Formula; Symmetry; Case; Method; Remark; Result
GaSi₃C₃N; Pm; -; PET-OMAD-S (machine-learned potential); -; bulk modulus K 206 GPa
Hf3V2Se9Te; P3m1; Nb substituting for V (next to 6 Se), 1 in 6; DFT (r2SCAN); doubtful: it includes the strain energy of another functional's geometry; substitutional energy -0.75 eV
LaZnAl; C2/m; (110) facet, 3.9 Å thick; BLYP; -; work function φ 2.40 eV
SrCaCo₄Ga₂B₂; C2; -; AM05; doubtful: it includes the strain energy of another functional's geometry; heat of formation -0.14 eV/atom
Ta2O5; Cmmm; Na substituting for Ta, 1 in 8; DFT (PBEsol); doubtful; calculated energy separation between the highest filled and lowest empty states 0.000 eV
K₄AgAu₃Zr₂S₈; C2; -; DFT (PBEsol); -; cell volume per atom 25.0 Å^3/atom
PbZrF₆; Cmme; -; DFT (PBEsol); -; calculated smallest direct gap 5.006 eV
LaTlSeTe; R3m; (112̄0) facet, 6.7 Å thick; DFT (LDA); -; conduction band minimum below the vacuum level 3.51 eV
ZrTe2; R-3m; -; HSEsol+SOC; -; calculated energy band gap 0.00 eV
Ca₂AuGa; Fm3̄m; (110) facet, 10.2 Å thick; DFT (PBEsol); doubtful; DOS within ~0.2 eV of EF 0.696 states/eV per atom
RbMoTeO6; P312; (11-20) surface, 8.0 Å film; DFT (r2SCAN); -; E_surf 0.26 J/m2
Sr₂ScBiO₆; R3̄; -; SevenNet-0 (machine-learned potential); -; heat of formation -2.46 eV/atom
CuSbSnS4; Imma; Ti substituting for Sn, 1 in 4; DFT (LDA); -; DOS within ~0.4 eV of EF 0.262 states/eV per atom
HfIn₂; Cmmm; (010) facet, 6.7 Å thick; DFT (r2SCAN); -; E_surf 1.24 J/m2
SrAuAs; P6₃/mmc; neutral interstitial copper atom, relative to the pure elements, supercell of 24 atoms; PET-OMat-S+D3(BJ) (machine-learned potential); doubtful; formation enthalpy 1.76 eV
Y₂PtTe; R3m; (112̄0) facet, 8.3 Å thick; DFT (r2SCAN); -; DOS within ~0.2 eV of EF 0.362 states/eV per atom